{"compound": "B8 magnesium telluride", "system": "+0.5% biaxial strain parallel to (0001)", "method": "evGW0@r2SCAN", "calculated energy band gap [eV]": 1.9, "observed": "unstrained MgTe (phase not stated): band gap = 3.5 eV (approximate value)"}
{"compound": "SrCaMgS3 (strontium calcium magnesium sulfide)", "space_group": "No. 15", "system": "at the lattice parameters of SrCaMgSe3", "method": "evGW@r2SCAN", "calculated energy band gap [eV]": 4.4}